hexagonal BN, carbon on the boron site adjacent to magnesium on the boron site, at the measured lattice, charge -1, spin 1/2, about C1 symmetry, nucleus: N with 1 C at 1.43 Å and 2 B at 1.44 to 1.51 Å, 1.43 Å from the atom with the most spin | HSE06 (remark: this charge is never the stable one) | ¹⁴N HFC principal value A_ii (lowest in magnitude): -5.03 MHz | ¹⁴N principal hyperfine coupling constant (middle by magnitude): -6.06 MHz | largest-magnitude principal component of the nitrogen-14 hyperfine interaction: -6.26 MHz | core polarisation term of the ¹⁴N isotropic HFCC: 0.86 MHz
wurtzite AlN in P6_3mc, no. 186, magnesium on the aluminum site adjacent to zirconium on the aluminum site, charge -1, spin 1/2, about Cs symmetry, nucleus: N with 3 Al at 1.84 to 1.88 Å and 1 Zr at 2.13 Å, 2.13 Å from the atom with the most spin, mean of 2 alike | HSE06 | ¹⁴N HFC principal value A_ii (lowest in magnitude): 2.32 MHz | ¹⁴N principal hyperfine coupling constant (middle by magnitude): -2.47 MHz | largest-magnitude principal component of the nitrogen-14 hyperfine interaction: -3.04 MHz | core polarisation term of the ¹⁴N isotropic HFCC: -0.76 MHz